Calculated properties

According to HSE06 with spin–orbit coupling, the junction between AlAsP (75% P) and AlP on AlP(001) has a barrier height for electrons going from AlAs0.25P0.75 to AlP of -0.0135 eV, a barrier height for holes going from AlAs0.25P0.75 to AlP of 0.235 eV, a calculated energy gap of AlAs0.25P0.75 of 2.03 eV and a calculated energy gap of AlP of 2.25 eV.

According to a dielectric-dependent hybrid with spin–orbit coupling, the junction between Ca0.5Pb0.5ZrO3 and SrSnO3 on LaScO3(001) (remark: this method failed a lab check: barrier for electrons) has a barrier height for electrons going from Ca0.5Pb0.5ZrO3 to SrSnO3 of -1.71 eV.

At the HSE06 with spin–orbit coupling level, the junction between SiGe (21.875% Ge) and SiGe (53.125% Ge) on Si(001) shows a barrier height for electrons going from Si0.78125Ge0.21875 to Si0.46875Ge0.53125 of 0.125 eV, a barrier height for holes going from Si0.78125Ge0.21875 to Si0.46875Ge0.53125 of -0.322 eV, a calculated energy gap of Si0.78125Ge0.21875 of 0.956 eV and a calculated energy gap of Si0.46875Ge0.53125 of 0.758 eV.

At the HSE06 with spin–orbit coupling level, the junction between In0.625Ga0.375As0.9375P0.0625 and In0.625Al0.375As0.9375P0.0625 on In0.625Al0.375As0.9375P0.0625(001) shows a barrier height for electrons going from In0.625Ga0.375As0.9375P0.0625 to In0.625Al0.375As0.9375P0.0625 of 0.415 eV, a barrier height for holes going from In0.625Ga0.375As0.9375P0.0625 to In0.625Al0.375As0.9375P0.0625 of 0.197 eV, a calculated energy gap of In0.625Ga0.375As0.9375P0.0625 of 0.576 eV and a calculated energy gap of In0.625Al0.375As0.9375P0.0625 of 1.19 eV.

According to HSE06 with spin–orbit coupling, the junction between ZnSTe (62.5% Te) and MgSe on InP(001) has a barrier height for electrons going from ZnS0.375Te0.625 to MgSe of 0.192 eV, a barrier height for holes going from ZnS0.375Te0.625 to MgSe of 1.48 eV, a calculated energy gap of ZnS0.375Te0.625 of 1.85 eV and a calculated energy gap of MgSe of 3.52 eV.

At the HSE06 with spin–orbit coupling level, the junction between In0.1875Al0.8125As0.4375Sb0.5625 and GaAsSb (81.25% Sb) on InAs(001) shows a barrier height for electrons going from In0.1875Al0.8125As0.4375Sb0.5625 to GaAs0.1875Sb0.8125 of -0.508 eV, a barrier height for holes going from In0.1875Al0.8125As0.4375Sb0.5625 to GaAs0.1875Sb0.8125 of -0.500 eV, a calculated energy gap of In0.1875Al0.8125As0.4375Sb0.5625 of 1.43 eV and a calculated energy gap of GaAs0.1875Sb0.8125 of 0.422 eV.

According to HSE06 with spin–orbit coupling, the junction between AlAsP (37.5% P) and AlAs on GaAs(001) has a barrier height for electrons going from AlAs0.625P0.375 to AlAs of 0.166 eV, a barrier height for holes going from AlAs0.625P0.375 to AlAs of -0.129 eV, a calculated energy gap of AlAs0.625P0.375 of 1.93 eV and a calculated energy gap of AlAs of 1.97 eV.

At the HSE06 with spin–orbit coupling level, the junction between AlP and AlAsP (37.5% P) on GaAs0.375P0.625(001) shows a barrier height for electrons going from AlP to AlAs0.625P0.375 of 0.158 eV, a barrier height for holes going from AlP to AlAs0.625P0.375 of -0.399 eV, a calculated energy gap of AlP of 2.15 eV and a calculated energy gap of AlAs0.625P0.375 of 1.91 eV.